Computed values

When a neutral C interstitial in AuAl7 [Fm-3m] (64-atom cell) is calculated with HSE06 hybrid DFT, the density of states within about 0.4 eV of the Fermi energy is 0.302 states/eV per atom.

We ran r2SCAN-L on HfZr6In [P-6m2] and found that its density of states within about 0.4 eV of the Fermi energy is 0.988 states/eV per atom.